Computed values

cubic PbF₂, under +1.5% shear between [110] and [001] | PBE | static dielectric constant κ: 35.4 [measured: unstrained PbF2 (cubic, Fm-3m): static permittivity = 29.3]